GaIn₂N₅Sc₂ (space group R3m) was studied in DFT (PBE) (remark: doubtful: it includes the strain energy of another functional's geometry), where its E_f equals -0.6 eV atom⁻¹.
When ZnSe (F-43m) is measured, the formation enthalpy is -163 kJ/mol (298 K). Within DFT (r2SCAN), wurtzite ZnSe (space group P63mc) (remark: doubtful: it includes the strain energy of another functional's geometry) is found to have an E_f of -0.8 eV atom⁻¹.
Within DFT (PBE), rhodplumsite (Pb₂Rh₃S₂) (remark: doubtful: it includes the strain energy of another functional's geometry) is found to have an E_f of -0.3 eV atom⁻¹.
Within revPBE, AlO₄Ta (space group P4̄m2) (remark: doubtful: it includes the strain energy of another functional's geometry) is found to have an E_f of -2.5 eV atom⁻¹.
Al2PAs (space group F-43m) was studied in DFT (r2SCAN) (remark: doubtful: it includes the strain energy of another functional's geometry), where its E_f equals -0.7 eV atom⁻¹.
Ge₄SSeTe₂ (space group Cm) was studied in DFT-LDA, where its E_f equals -0.2 eV atom⁻¹.
Within PET-MAD-S 1.6 (machine-learned potential), AlGa₂N₄Sb (space group Pm) is found to have an E_f of -0.4 eV atom⁻¹.
PtS₄Ti (space group P2/m) was studied in DFT-LDA (remark: doubtful: it includes the strain energy of another functional's geometry), where its E_f equals -0.9 eV atom⁻¹.
GeIrNi₃Si₃ (space group Pm) was studied in DFT (PBE) (remark: doubtful: it includes the strain energy of another functional's geometry), where its E_f equals -0.5 eV atom⁻¹.
FeLiO₄Pd₂ (space group C2/m) was studied in DFT (PBE), where its E_f equals -1.0 eV atom⁻¹.
Within DFT-LDA, Hg₂Li₃O₆Sb (space group C2/m) is found to have an E_f of -1.6 eV atom⁻¹.
Within DFT-LDA, GeHfO₄ (space group P4/nbm) (remark: doubtful: it includes the strain energy of another functional's geometry) is found to have an E_f of -2.9 eV atom⁻¹.
Within r2SCAN+rVV10, Ti4S2Se3Te3 (space group P3m1) (remark: doubtful: it includes the strain energy of another functional's geometry) is found to have an E_f of -1.2 eV atom⁻¹.
CCr₂Nb₂Ni₂ (space group I4̄m2) was studied in DFT (PBE), where its E_f equals -0.1 eV atom⁻¹.
Se₈SnTi₃ (space group P4̄) was studied in DFT (PBEsol), where its E_f equals -0.7 eV atom⁻¹.
In the lab, ZnO (hexagonal, P63mc) shows a formation enthalpy of -350.5 kJ/mol (298 K). Within DFT-LDA, ZnO (space group P63/mmc) is found to have an E_f of -1.4 eV atom⁻¹.
Within DFT (r2SCAN), HfN₂Nb (space group P4/mmm) is found to have an E_f of -1.5 eV atom⁻¹.
CoO₇Y₄ (space group P1̄) was studied in PBE+U, where its E_f equals -3.5 eV atom⁻¹.
A nanosheet of GeO₄Sn was studied in MACE-MPA-0 (machine-learned potential), where its E_f equals -1.6 eV atom⁻¹.
Al₆AsP₅ (space group P3m1) was studied in PBEsol+D3, where its E_f equals -0.5 eV atom⁻¹.
O₈Si₃Ti (space group Cmmm) was studied in DFT (PBEsol), where its E_f equals -2.8 eV atom⁻¹.
NbTe₄W (space group P2₁/m) was studied in PBE+D3(BJ), where its E_f equals -0.3 eV atom⁻¹.
Within DFT-LDA, ReSSe (space group P3̄m1) (remark: doubtful: it includes the strain energy of another functional's geometry) is found to have an E_f of -0.3 eV atom⁻¹.
Within DFT (r2SCAN), Mg3Zn5Te8 (space group Pmm2) (Pmm2 order with 58% unlike pairs) is found to have an E_f of -0.7 eV atom⁻¹.
Within DFT-LDA, AgF₄K₂ (space group C2/m) (remark: doubtful: it includes the strain energy of another functional's geometry) is found to have an E_f of -2.2 eV atom⁻¹.
behierite (BO₄Ta) was studied in MACE-MPA-0 (machine-learned potential), where its E_f equals -2.9 eV atom⁻¹.
Ge₄Sn (space group R3m) was studied in SCAN, where its E_f equals 0.1 eV atom⁻¹.
MgS₃Ti (space group P1) was studied in DFT (PBEsol), where its E_f equals -1.3 eV atom⁻¹.
RhMnS4 (space group P21/c) was studied in SCAN (remark: doubtful: it includes the strain energy of another functional's geometry), where its E_f equals -0.6 eV atom⁻¹.
TmGdMo12P7 (space group P-6) was studied in PBE+U, where its E_f equals -0.5 eV atom⁻¹.
CSi₃ (space group Fmm2) was studied in PET-MAD-S 1.6 (machine-learned potential), where its E_f equals 0.2 eV atom⁻¹.
Within DFT (PBE), B2 MgSc (space group Pm3̄m) (starting from the Pmma phase) is found to have an E_f of 0.0 eV atom⁻¹.